Computed values

TASK run on Sr6TaO8 (Fm-3m), lead incorporated on the strontium sublattice, 1 in 12 finished: density of states within about 0.4 eV of the Fermi energy = 0.001 states/eV per atom
HSE06 hybrid DFT run on Ga5N3P2 (R3m), magnesium incorporated on the gallium sublattice (site 3 of 5), 1 in 15 finished: density of states within about 0.4 eV of the Fermi energy = 0.066 states/eV per atom
HSE06 hybrid DFT run on Sc3Si5 (P-62m) finished: density of states within about 0.4 eV of the Fermi energy = 0.274 states/eV per atom
HISS run on Ni2Sn2Sb (P-1) finished: density of states within about 0.4 eV of the Fermi energy = 0.303 states/eV per atom
r2SCAN meta-GGA run on Y2Rh3Au (R-3m), Ni substituting for Au, 1 in 4 finished: density of states within about 0.4 eV of the Fermi energy = 0.733 states/eV per atom
r²SCAN+D3(BJ)-ATM run on Nb3B2 (P4/mbm) finished: density of states within about 0.4 eV of the Fermi energy = 0.292 states/eV per atom
r2SCAN meta-GGA run on Hf2V3Pt (R-3m), zinc incorporated on the platinum sublattice, 1 in 4 finished: density of states within about 0.4 eV of the Fermi energy = 0.869 states/eV per atom
GGA-PBEsol run on MgZr2In (I4/mmm), neutral nitrogen interstitial, 32-atom cell finished: density of states within about 0.4 eV of the Fermi energy = 0.798 states/eV per atom
r2SCAN meta-GGA run on Co2Pt4Ni3 (C2/m) finished: density of states within about 0.4 eV of the Fermi energy = 0.912 states/eV per atom, spin polarisation in the vicinity of the Fermi level = -63.29 %, maximum local spin moment = 2.106 μB
GGA-PBEsol run on Mn6FeGaN2 (Fm-3m), neutral antisite gallium on the manganese sublattice, 40-atom cell (remark: doubtful) finished: density of states within about 0.4 eV of the Fermi energy = 0.948 states/eV per atom, spin polarisation in the vicinity of the Fermi level = -3.86 %, net spin magnetisation per cell = 1.507 μB, maximum local spin moment = 2.539 μB
HSE06 hybrid DFT run on NiAs-type AlP finished: density of states within about 0.4 eV of the Fermi energy = 0.109 states/eV per atom
HSE12s run on Ni4Si (I4/m) finished: density of states within about 0.4 eV of the Fermi energy = 0.632 states/eV per atom
r²SCAN-L run on TiMo5Al2 (R-3m) finished: density of states within about 0.4 eV of the Fermi energy = 1.139 states/eV per atom
GGA-PBEsol run on Ga5Al7 (C2/m) finished: density of states within about 0.4 eV of the Fermi energy = 0.402 states/eV per atom
r2SCAN meta-GGA run on CaRu6P4 (P-6m2) finished: density of states within about 0.4 eV of the Fermi energy = 0.527 states/eV per atom
GGA-PBEsol run on Ta5Nb3C8 (P4/mmm), Hf substituting for Ta (site 2 of 2), 1 in 10 finished: density of states within about 0.4 eV of the Fermi energy = 0.324 states/eV per atom